Simulation summary

crystal	space group	method	result
Zr4In2BN	P-3m1, trigonal	DFT (LDA)	electronic DOS in a window of about ±0.2 eV centered on the Fermi energy 0.431 states/eV per atom
Sr4CaCdO6	C2/m, monoclinic	DFT (LDA)	ΔEf -3.06 eV per atom